First-principles data

Calculations on the $\mathrm{Pb_{In}}$ defect (site 3 of 5) in Ca$_{3}$In$_{12}$Sn (space group P4/mmm) (site fraction 1/24) with r2SCAN+rVV10 yield a substitutional energy of 0.04 eV.
With GGA-PBEsol, we obtain for Ta substituting for Ge in rutile GeO2 (space group P42/mnm) (1 in 8) a substitutional energy of -2.12 eV.
With r²SCAN, we obtain for Ag substituting for Ta in TaTe4 (space group C2/c) (1 in 6) (remark: doubtful) a substitutional energy of 2.11 eV.
Calculations on P substituting for N in Y2InN (space group R-3m) (1 in 7) with r²SCAN yield a substitutional energy of 0.82 eV.
Calculations on the $\mathrm{Sc_{Cd}}$ defect in chalcopyrite cadmium tin phosphide (site fraction 1/8) with SOGGA (remark: doubtful: it includes the strain energy of another functional's geometry) yield a substitutional energy of -0.80 eV.
Calculations on the $\mathrm{Se_{S}}$ defect in a sheet of niobium disulfide (NbS$_{2}$) (site fraction 1/24) with GGA-PBEsol (remark: doubtful: the cells may differ in a second way, such as a distortion that only some of them made, so their differences needn't come from the stated change) yield a substitutional energy of 0.37 eV.
Calculations on the $\mathrm{Mo_{Nb}}$ defect (next to 2 As and 4 P) in ordered Ta$_{0.25}$Nb$_{0.75}$As$_{0.5}$P$_{0.5}$ (space group P1) (site fraction 1/9) with GGA-PBEsol yield a substitutional energy of 0.86 eV.
With vdW-DF-C09, we obtain for the $\mathrm{S_{I}}$ defect (site 1 of 2) in ordered Rb$_{0.5}$K$_{0.5}$PbI$_{3}$ (space group R3) (site fraction 1/18) (remark: doubtful: it includes the strain energy of another functional's geometry) a substitutional energy of 2.03 eV.
With PET-OMat-S (machine-learned potential), we obtain for the $\mathrm{Ir_{Zr}}$ defect in zirconium monosulfide (ZrS) (space group P4/nmm) (site fraction 1/16) a substitutional energy of 1.63 eV.
Calculations on the $\mathrm{In_{Sn}}$ defect in CZTS (Cu$_{2}$ZnSnS$_{4}$) (space group P-42c) (site fraction 1/4) with HSE (remark: doubtful: it includes the strain energy of another functional's geometry) yield a substitutional energy of 0.21 eV.
With rev-vdW-DF2, we obtain for Hg substituting for Zn in ScHf2Rh4Zn (space group R-3m) (1 in 4) (remark: doubtful: it includes the strain energy of another functional's geometry) a substitutional energy of 0.88 eV.
Calculations on As substituting for Se (next to 1 Cd and 3 Hg) in Cd2HgSSe2 (space group P3m1) (1 in 8) with GAM yield a substitutional energy of 1.37 eV.
Calculations on the $\mathrm{Pb_{Al}}$ defect (next to 6 Al and 8 Ru) in Ru$_{3}$CuAl$_{4}$ (space group Pmmm) (site fraction 1/16) with GGA-PBEsol yield a substitutional energy of 3.12 eV.
Calculations on In substituting for V in A15 V3Ge (space group Pm-3n) (1 in 24) with HSE yield a substitutional energy of 1.28 eV.
Calculations on Al substituting for Co in MgLa2CoC (space group P4/mmm) (1 in 6) with AM05 (remark: doubtful: it includes the strain energy of another functional's geometry) yield a substitutional energy of 0.05 eV.
With WC, we obtain for Pb substituting for Sn in ZnSnPSb (space group I212121) (1 in 8) (remark: doubtful: it includes the strain energy of another functional's geometry) a substitutional energy of 0.62 eV.